{"compound": "TiNi3Al2", "space_group": "P-3m1", "method": "GGA-PBE", "remark": "doubtful: it includes the strain energy of another functional's geometry", "ΔHf [eV/atom]": -0.60}
{"compound": "(11-20) TiTaSi2 surface", "space_group": "R-3m", "system": "5.4 Å film", "method": "GGA-PBE", "work function [eV]": 4.44}
{"compound": "(100) AgAl5 surface", "space_group": "C2/m", "system": "14.1 Å film", "method": "PW91", "remark": "doubtful", "N(E) within ~0.2 eV of EF [states/eV per atom]": 0.390}
{"compound": "GaBAl2As2Sb2", "space_group": "Cm", "system": "(010) surface, 8.0 Å film", "method": "GGA-PBEsol", "mean distance to the closest neighbouring atom [angstrom]": 2.311, "slab thickness between the outermost nuclei [angstrom]": 7.219, "shortest nearest-neighbor distance [angstrom]": 2.029}
{"compound": "MnBi2Te4", "space_group": "R-3m", "system": "Br substituting for Te (next to 3 Mn), 1 in 16", "method": "LDA", "remark": "doubtful: the moment doesn't fit the electron count, so bands are partly filled on this k-mesh", "net μ_spin per cell [μ_B]": 19.53, "max. atomic spin moment ms [μ_B]": 4.084}
{"compound": "ordered Mg0.5Cd0.5In2O4", "space_group": "F-43m", "system": "neutral O vacancy (next to 3 In and 1 Mg), 28-atom cell", "method": "RPBE", "calculated maximum bandgap in the neighbourhood of the Fermi energy [eV]": 0.644, "calculated ε(lowest unoccupied) − ε(highest occupied) [eV]": 0.644}
{"compound": "(10-10) InAlO3 surface", "space_group": "P6_3/mmc", "system": "11.3 Å film", "method": "r2SCAN+rVV10", "surface energy per unit area [J m-2]": 1.38}
{"compound": "zinc-blende SiGe", "space_group": "F-43m", "system": "(110) surface, 7.9 Å film, hydrogen-capped", "method": "r²SCAN", "conduction band minimum below the vacuum level [eV]": 3.23}
{"compound": "Hf2ZrSe2S4", "system": "two-dimensional crystal", "method": "HSE06@PBE", "calculated energy gap [eV]": 1.63}
{"compound": "orthorhombic GeS", "space_group": "Pnma", "system": "sheet, 3 layers", "method": "GLLB-SC", "electron effective mass m* [m0]": 0.49}
{"compound": "VSn2S6", "space_group": "C2/m", "method": "LDA", "magnetic moment [μ_B/atom]": 0.09}
{"compound": "ordered In0.5Ga0.5S0.5Se0.5", "space_group": "R3m", "method": "MACE-MPA-0+D3(BJ) (machine-learned potential)", "bulk modulus B [GPa]": 33}
{"compound": "ordered Sc0.5In0.25Ga0.25N", "space_group": "P2_1/m", "system": "Cd on the Ga site, 1 in 4", "method": "GGA-PBEsol", "unit-cell edge length a [angstrom]": 5.477, "unit-cell edge length b [angstrom]": 3.178, "cell length c [angstrom]": 10.53, "average distance from the dopant site to its 6 nearest neighbors [angstrom]": 2.299, "volume change per atom [%]": 1.969}
{"compound": "IrBr3", "space_group": "C2/m", "system": "sheet, 2 layers", "method": "SevenNet-0+D3(BJ) (machine-learned potential)", "energy of cleavage [J m-2]": 0.29}
{"compound": "(110) rock-salt AgCl surface", "space_group": "Fm-3m", "system": "15.4 Å film", "method": "r2SCAN+rVV10", "remark": "doubtful: it includes the strain energy of another functional's geometry", "surface energy per unit area [J m-2]": 0.55}
{"compound": "tetragonal scheelite BiVO4", "space_group": "I41/a", "system": "(001) surface, 11.6 Å film", "method": "LDA+U", "conduction band minimum below the vacuum level [eV]": 4.98}